Crystal	Symmetry	System	Method	Remark	Result
AlBN2	Imm2	Zn substituting for B (site 1 of 3), 25% Zn	rev-vdW-DF2	doubtful	total magnetization of the cell 0.054 μ_B; highest spin moment of any atom 0.020 μ_B
Ba4RhO6	I4/mmm	neutral Va_O (next to 2 Rh), relative to the pure elements, supercell of 33 atoms	HSE06	doubtful: it includes the strain energy of another functional's geometry	E_form 2.3 eV
Ga2NP	-	(110) thin film, approximately 9 Å thick, indexed in the unit cell of the ordered structure	r2SCAN	-	VBM depth below vacuum 5.5 eV
La2Y2Hf3	Amm2	-	MS0	-	atomic volume 28 Å³/atom
Y4CSn2 (1 0 0) surface	I4/mmm	slab thickness = 4.7 Å	PBEsol	-	EA 3.0 eV
MgNiSi	Pnma	(110) surface, 10.1 Å film	HSE06	-	work function 4.3 eV
YSc2In3N6	P4/mmm	neutral Va_Sc, 48 atoms per supercell	HSE06	doubtful: the moment doesn't fit the electron count, so bands are partly filled on this k-mesh	theoretical largest energy gap near the Fermi level 1.110 eV; theoretical electronic gap between occupied and empty levels 0.000 eV; total magnetization of the cell 2 μ_B; highest spin moment of any atom 0.276 μ_B
InAgGa2S4	I4/m	-	SCAN	-	theoretical Eg 0.5 eV